First-principles data

Task: estimate the SevenNet-0 (machine-learned potential) result for FeGeMnNV (Fmmm) (remark: doubtful).
Answer: mixing energy relative to Fe2MnGeN and V2MnGeN in the I4/mcm structure -2.157 meV/atom

Task: estimate the r2SCAN result for FeGe2Mn2N2V3 (Fmm2) (remark: doubtful: it includes the strain energy of another functional's geometry).
Answer: mixing energy relative to Fe2MnGeN and V2MnGeN in the I4/mcm structure 1.664 meV/atom